{"compound": "SiC", "space_group": "P63mc", "system": "4H polytype, in hydrostatic tension", "method": "r2SCAN", "length of the most stretched Si–C bond at 0% mean linear strain [Å]": 1.894, "length of the most stretched Si–C bond at 0.8% mean linear strain [Å]": 1.910, "length of the most stretched Si–C bond at 2% mean linear strain [Å]": 1.933, "length of the most stretched Si–C bond at 4% mean linear strain [Å]": 1.973, "length of the most stretched Si–C bond at 6% mean linear strain [Å]": 2.012, "length of the most stretched Si–C bond at 8% mean linear strain [Å]": 2.052}